crystal; space group; system; theory; result
tetragonal La2Dy2Ge2O; I4/mmm; -; SevenNet-0 (machine-learned potential); lowest optical phonon at the zone centre (negative if imaginary) -45.30 cm⁻¹
tetragonal V2Fe2PtNi3 intermetallic; I4mm; -; PET-OMat-S (machine-learned potential); lowest optical phonon at the zone centre (negative if imaginary) 114.3 cm⁻¹
trigonal strontium tin telluride Sr2SnTe3; P-3m1; -; HSE06; lowest optical phonon at the zone centre (negative if imaginary) 42.09 cm⁻¹
cubic indium chromium nickel selenide InCr4NiSe8; F-43m; -; MACE-MPA-0 (machine-learned potential); lowest optical phonon at the zone centre (negative if imaginary) 76.91 cm⁻¹
trigonal strontium lead selenide Sr5PbSe6; P-31m; -; GAM; lowest optical phonon at the zone centre (negative if imaginary) 31.66 cm⁻¹
trigonal barium aluminum iron oxide Ba2Al3FeO8; P3; -; PBEsol; lowest optical phonon at the zone centre (negative if imaginary) -26.94 cm⁻¹
hexagonal HfTaAl intermetallic; P6_3/mmc; -; BEEF-vdW; lowest optical phonon at the zone centre (negative if imaginary) 74.47 cm⁻¹
Ru2Ni; Cmcm; -; MACE-MPA-0 (machine-learned potential); lowest optical phonon at the zone centre (negative if imaginary) 123.8 cm⁻¹
trigonal Ca2AsI; P3m1; -; PBEsol; "lowest optical phonon at the zone centre (negative if imaginary) 55.58 cm⁻¹; mean electronic relative permittivity 5.598; long-wavelength refractive index (mean over directions) 2.366; birefringence (extraordinary less ordinary index) -0.156"
tetragonal CoCu2Ni2 intermetallic; I4mm; -; PET-OMat-S (machine-learned potential); lowest optical phonon at the zone centre (negative if imaginary) 112.5 cm⁻¹
trigonal Hg4Zn2S3Te3; P3m1; -; Stillinger-Weber (force field); lowest optical phonon at the zone centre (negative if imaginary) 24.37 cm⁻¹
ZrSiTe; -; sheet, +2% uniaxial strain along a shortest lattice vector; r²SCAN; lowest optical phonon at the zone centre (negative if imaginary) 63.79 cm⁻¹